Computed values

Compound; Space group; System; Functional; (3-/2-) CTL above the VBM [eV]; (3-/2-) CTL below the CBM [eV]
InAl2As3; Cc; As vacancy, site 4a at 0.14 0.09 0.39; r²SCAN+rVV10 with HSE06 band edges; 1.95; 0.08